Computed values

(010) La8Ag2Al surface (space group No. 12), t_film = 7.7 Å | HSE06 (remark: doubtful: the cells may differ in a second way, such as a distortion that only some of them made, so their differences needn't come from the stated change) | density of states within about 0.2 eV of the Fermi energy 1.003 states/eV per atom
(100) CsCo2P2 surface (space group No. 139), t_film = 5.5 Å | r2SCAN (remark: doubtful) | density of states within about 0.2 eV of the Fermi energy 0.876 states/eV per atom